First-principles data

Calculations on In3PAsSb (space group P3m1) (+3% shear strain between [1-100] and [0001]) with MACE-MPA-0 (machine-learned potential) yield an elastic strain energy of 1.368 meV/atom and a σ_shear of 0.473 GPa.

Calculations on antifluorite sodium oxide (biaxial ε_∥ = +1.6%, (110) plane) with PET-OMat-S (machine-learned potential) yield an elastic strain energy of 2.067 meV/atom and a ⟨σ_∥⟩ (tension positive) of 1.355 GPa.

With PET-OMat-S (machine-learned potential), we obtain for PtFeNi₆ (space group No. 225) (biaxial ε_∥ = -0.75%, (001) plane) an elastic strain energy of 1.051 meV/atom and a ⟨σ_∥⟩ (tension positive) of -1.953 GPa.

Calculations on ordered PbSe₀.₂₅Te₀.₇₅ (space group No. 166) (+3% axial strain along [11-20] at fixed cross-section) with GFN1-xTB (tight binding) yield an elastic strain energy of 12.82 meV/atom and a uniaxial stress σ (positive in tension) of 4.630 GPa.

Calculations on MgCd₂ZnTe₄ (space group No. 8) (biaxial ε_∥ = -1%, (001) plane) with DFT-PBE yield an elastic strain energy of 1.234 meV/atom and a ⟨σ_∥⟩ (tension positive) of -0.537 GPa.

With PET-OMat-S (machine-learned potential), we obtain for Cr₃Fe₃Ni₂C₂ (space group No. 115) (+1.6% axial strain along [110] at fixed cross-section) an elastic strain energy of 2.197 meV/atom and a uniaxial stress σ (positive in tension) of 3.978 GPa.

With PET-MAD-S 1.6 (machine-learned potential), we obtain for Ta5NbV2C8 (space group P2/m) (+0.5% uniaxial strain along [100]) an elastic strain energy of 0.278 meV/atom and a uniaxial stress σ (positive in tension) of 1.682 GPa.

Calculations on bct tin (space group No. 139) (ε_[100] = -3.6%, uniaxial) with DFT-r2SCAN (remark: doubtful) yield an elastic strain energy of 4.019 meV/atom.